{"formula": "Zr5NbC2N4", "sg": "Amm2", "xc": "r2SCAN+SOC", "remark": "doubtful: it includes the strain energy of another functional's geometry", "formation energy per atom [eV/atom]": -1.15}
{"formula": "BaMgZnSe3", "sg": "Cmcm", "xc": "DFT-LDA", "harmonic mean of the directional hole effective masses [m_0]": 0.417}
{"formula": "TaMoAu2", "sg": "Pmmm", "xc": "MACE-MPA-0 (machine-learned potential)", "volume per atom [Å³/atom]": 17.0}
{"formula": "ordered Al1.5Ga0.5SiO5", "sg": "Pnn2", "xc": "GGA-PBEsol", "volume per atom [Å³/atom]": 11.0}